Computed values

## 4H-PbI2 (P63mc)
r2SCAN shifted to the HSE06 gap+SOC results
refractive index n (λ → ∞): 2.57
electronic dielectric constant: 6.61
refractive index at a wavelength of 589 nm: 2.99
double refraction at long wavelengths: 0.085
birefringence at 589 nm: 0.259
direct-transition absorption onset at α = 1 × 10⁴ cm⁻¹: 2.11 eV
experiment: PbI2 (2H, P-3m1): electronic permittivity 6.1 (in the basal plane); PbI2 (P-3m1): refractive index 2.7

## CmAlH6 (R-3m)
r2SCAN shifted to the HSE06 gap results
refractive index n (λ → ∞): 2.46
electronic dielectric constant: 6.06
refractive index at a wavelength of 589 nm: 2.63
double refraction at long wavelengths: 0.013
birefringence at 589 nm: 0.036
constringence: 11

## NiCoCm2O6 (R-3)
r2SCAN+U shifted to the HSE06 gap results
refractive index n (λ → ∞): 2.93
electronic dielectric constant: 8.58
refractive index at a wavelength of 589 nm: 4.66
double refraction at long wavelengths: 0.062
birefringence at 589 nm: 0.231
direct-transition absorption onset at α = 1 × 10⁴ cm⁻¹: 1.94 eV

## MnF2·2H2O (No. 12)
r2SCAN+U+rVV10 shifted to the HSE06 gap results
refractive index n (λ → ∞): 1.48
electronic dielectric constant: 2.19
refractive index at a wavelength of 589 nm: 1.49
double refraction at long wavelengths: 0.061
birefringence at 589 nm: 0.060
constringence: 79

## Na2CeAcSe4 (P2/m)
r2SCAN+rVV10 shifted to the HSE06 gap results
refractive index n (λ → ∞): 2.14
electronic dielectric constant: 4.58
refractive index at a wavelength of 589 nm: 2.21
double refraction at long wavelengths: 0.095
birefringence at 589 nm: 0.109
constringence: 22

## K3La2SmS6 (No. 12)
r2SCAN+rVV10 shifted to the HSE06 gap results
refractive index n (λ → ∞): 2.15
electronic dielectric constant: 4.61
refractive index at a wavelength of 589 nm: 2.25
double refraction at long wavelengths: 0.115
birefringence at 589 nm: 0.143
constringence: 15

## Na3YI6 (No. 5)
r2SCAN+rVV10 shifted to the HSE06 gap results
refractive index n (λ → ∞): 1.92
electronic dielectric constant: 3.69
refractive index at a wavelength of 589 nm: 1.98
double refraction at long wavelengths: 0.006
birefringence at 589 nm: 0.007
constringence: 21

## C6H3KN2O4 (Cc)
r2SCAN+rVV10 shifted to the HSE06 gap results
refractive index n (λ → ∞): 1.70
electronic dielectric constant: 2.88
refractive index at a wavelength of 589 nm: 1.73
double refraction at long wavelengths: 0.361
birefringence at 589 nm: 0.395
constringence: 30

## RbMgRuBr6 (No. 149)
r2SCAN+rVV10 shifted to the HSE06 gap results
refractive index n (λ → ∞): 1.89
electronic dielectric constant: 3.57
refractive index at a wavelength of 589 nm: 2.01
double refraction at long wavelengths: 0.068
birefringence at 589 nm: 0.276
direct-transition absorption onset at α = 1 × 10⁴ cm⁻¹: 1.98 eV

## Ag2Co2NpS6 (No. 12)
r2SCAN shifted to the HSE06 gap results
refractive index n (λ → ∞): 3.49
electronic dielectric constant: 12.2
refractive index at a wavelength of 589 nm: 4.27
double refraction at long wavelengths: 0.530
birefringence at 589 nm: 1.074
direct-transition absorption onset at α = 1 × 10⁴ cm⁻¹: 1.62 eV

## TlCuCoCl5 (No. 1)
r2SCAN+U+rVV10 shifted to the HSE06 gap results
refractive index n (λ → ∞): 2.01
electronic dielectric constant: 4.03
refractive index at a wavelength of 589 nm: 2.42
double refraction at long wavelengths: 0.232
birefringence at 589 nm: 0.816
direct-transition absorption onset at α = 1 × 10⁴ cm⁻¹: 2.02 eV

## BaMnPuO6 (No. 163)
r2SCAN shifted to the HSE06 gap results
refractive index n (λ → ∞): 2.15
electronic dielectric constant: 4.63
refractive index at a wavelength of 589 nm: 2.26
double refraction at long wavelengths: 0.249
birefringence at 589 nm: 0.314
direct-transition absorption onset at α = 1 × 10⁴ cm⁻¹: 2.64 eV

## TlAgSrF6 (No. 102)
r2SCAN shifted to the HSE06 gap results
refractive index n (λ → ∞): 1.57
electronic dielectric constant: 2.46
refractive index at a wavelength of 589 nm: 1.60
double refraction at long wavelengths: 0.010
birefringence at 589 nm: 0.001
constringence: 17

## AuAlSe2 (No. 84)
r2SCAN+rVV10 shifted to the HSE06 gap results
refractive index n (λ → ∞): 2.36
electronic dielectric constant: 5.55
refractive index at a wavelength of 589 nm: 2.47
double refraction at long wavelengths: 0.020
birefringence at 589 nm: 0.013
constringence: 16

## CeHf3O8 (No. 2)
r2SCAN shifted to the HSE06 gap results
refractive index n (λ → ∞): 2.12
electronic dielectric constant: 4.52
refractive index at a wavelength of 589 nm: 2.18
double refraction at long wavelengths: 0.061
birefringence at 589 nm: 0.067
constringence: 28

## Cr2(NH3)6(NH2)3I3 (P63/mmc)
r2SCAN+rVV10 shifted to the HSE06 gap results
refractive index n (λ → ∞): 1.73
electronic dielectric constant: 2.99
refractive index at a wavelength of 589 nm: 1.76
double refraction at long wavelengths: 0.025
birefringence at 589 nm: 0.029
constringence: 32

## pentavanadium octasulfide (No. 12)
r2SCAN shifted to the HSE06 gap results
refractive index n (λ → ∞): 3.76
electronic dielectric constant: 14.1
refractive index at a wavelength of 589 nm: 3.65
double refraction at long wavelengths: 0.646
birefringence at 589 nm: 0.903
direct-transition absorption onset at α = 1 × 10⁴ cm⁻¹: 1.14 eV

## MgV2O2F6 (C2)
r2SCAN+U shifted to the HSE06 gap results
refractive index n (λ → ∞): 1.74
electronic dielectric constant: 3.02
refractive index at a wavelength of 589 nm: 1.80
double refraction at long wavelengths: 0.277
birefringence at 589 nm: 0.339
constringence: 14

## C20H10ClFN2O (No. 2)
r2SCAN+rVV10 shifted to the HSE06 gap results
refractive index n (λ → ∞): 2.01
electronic dielectric constant: 4.02
refractive index at a wavelength of 589 nm: 2.38
double refraction at long wavelengths: 0.567
birefringence at 589 nm: 1.104
direct-transition absorption onset at α = 1 × 10⁴ cm⁻¹: 2.15 eV

## Tl2OsBr4F2 (No. 12)
r2SCAN+rVV10 shifted to the HSE06 gap results
refractive index n (λ → ∞): 2.21
electronic dielectric constant: 4.89
refractive index at a wavelength of 589 nm: 2.45
double refraction at long wavelengths: 0.259
birefringence at 589 nm: 0.479
direct-transition absorption onset at α = 1 × 10⁴ cm⁻¹: 2.09 eV

## Co(SH)S (No. 11)
r2SCAN+rVV10 shifted to the HSE06 gap results
refractive index n (λ → ∞): 2.95
electronic dielectric constant: 8.73
refractive index at a wavelength of 589 nm: 3.70
double refraction at long wavelengths: 0.283
birefringence at 589 nm: 0.695
direct-transition absorption onset at α = 1 × 10⁴ cm⁻¹: 2.11 eV

## hexagonal yttrium manganite (No. 185)
r2SCAN+U shifted to the HSE06 gap results
refractive index n (λ → ∞): 2.07
electronic dielectric constant: 4.30
refractive index at a wavelength of 589 nm: 2.18
double refraction at long wavelengths: 0.086
birefringence at 589 nm: 0.038
direct-transition absorption onset at α = 1 × 10⁴ cm⁻¹: 2.59 eV
experiment: refractive index 4 (hexagonal, far infrared, 15 to 50 cm-1, far-infrared transmission)

## TlCaBiCl6 (P-31c)
r2SCAN+rVV10 shifted to the HSE06 gap results
refractive index n (λ → ∞): 1.89
electronic dielectric constant: 3.59
refractive index at a wavelength of 589 nm: 1.95
double refraction at long wavelengths: 0.019
birefringence at 589 nm: 0.019
constringence: 21

## Sr4BiO7 (P21)
r2SCAN shifted to the HSE06 gap results
refractive index n (λ → ∞): 1.95
electronic dielectric constant: 3.79
refractive index at a wavelength of 589 nm: 2.07
double refraction at long wavelengths: 0.098
birefringence at 589 nm: 0.181
direct-transition absorption onset at α = 1 × 10⁴ cm⁻¹: 2.48 eV